Simulation summary

1. tetragonal BaMoSe₄ (space group I4₁/a): HSE06@PBE calculated lowest direct bandgap 1.289 eV
2. monoclinic WMo₂S₆ (space group Cm), +3% biaxial strain in (001), no Poisson relaxation: PBE0@PBE calculated lowest direct bandgap 1.577 eV
3. orthorhombic CsKPdBr₄ (space group Pmmm): PBE0@PBE calculated lowest direct bandgap 3.434 eV
4. monoclinic Li₂AsPS₆ (space group Cm), +3% biaxial strain parallel to (100): HSE06@PBE calculated lowest direct bandgap 2.882 eV
5. tetragonal ordered Hf₀.₂₅Ti₀.₂₅Zr₀.₅O₂ (space group I4̄2m), -1.5% biaxial strain parallel to (110): GGA-PBEsol calculated lowest direct bandgap 3.456 eV
6. orthorhombic titanium orthosilicate (TiSiO₄) (space group Pnc2), -2% biaxial strain parallel to (001): LDA calculated lowest direct bandgap 2.767 eV
7. monoclinic TaVO₅ (space group P2/m), at 5 gigapascals: GLLB-SC calculated lowest direct bandgap 2.061 eV
8. CuAu-ordered Ga2AsSb (space group P-4m2): HSE calculated lowest direct bandgap 0.468 eV [observed: GaAs0.5Sb0.5 (alloy, F-43m): band gap 0.81 eV]
9. hexagonal diamond silicon (space group P6₃/mmc): HSE calculated lowest direct bandgap 1.742 eV [observed: Si (phase not stated): smallest direct gap 3.4 eV (4.2 K, at the Γ point)]
10. AlF3 (space group Pm-3m), +2% biaxial strain in the (001) plane: HSE06@PBE calculated lowest direct bandgap 10.55 eV [observed: unstrained AlF3 (R-3c): band gap 11.0 eV (approximate value)]
11. trigonal ZrSi₇C₈ (space group P3m1): HSE06@PBE calculated lowest direct bandgap 1.896 eV
12. trigonal lanthanum yttrium oxide (LaYO₃) (space group P3m1): HSE calculated lowest direct bandgap 5.925 eV